| compound | symmetry | theory | B$_{0}$ [GPa] |
|---|---|---|---|
| tetragonal MoW$_{2}$Ta$_{3}$ | P4/mmm | SevenNet-l3i5 (machine-learned potential) | 252 |
| Rb3YI6 | R-3 | GGA-PBEsol | 9 |
| monoclinic TlRb$_{2}$Cs$_{2}$Br$_{5}$ | C2 | GGA-PBEsol | 13 |
| monoclinic BiZn$_{5}$Ba$_{4}$ | C2/m | r²SCAN | 27 |
| cubic Al$_{2}$CuNi | Fm-3m | HSE | 148 |
| tetragonal Re$_{5}$V$_{3}$ | P4/mmm | GGA-PBEsol | 326 |
| trigonal Mg$_{2}$Au$_{2}$Sr$_{3}$P$_{4}$ | P-3m1 | PET-OMAD-S (machine-learned potential) | 61 |
| hexagonal IrZrGe | P-62m | MACE-MPA-0 (machine-learned potential) | 199 |
| trigonal Ga$_{3}$In$_{3}$As$_{4}$Sb$_{2}$ | P3m1 | GGA-PBEsol | 55 |
| orthorhombic ZrHfGe$_{2}$O$_{8}$ | Cmmm | PET-MAD-S 1.6 (machine-learned potential) | 231 |
| La3O4Br | P4/mmm | GGA-PBEsol | 56 |
| orthorhombic Mo$_{2}$SiC | Imm2 | PET-MAD-S 1.6 (machine-learned potential) | 281 |